Crystal; Theory; Step attachment energy at the ascending step edge, relative to the terrace (negative if bound to the step) [eV]
a single Co adatom at an A step (with a square microfacet) of Au(111); r2SCAN+rVV10; -0.906
single Sn adatom at a close-packed step of Cu(100); GGA-PBEsol; -0.429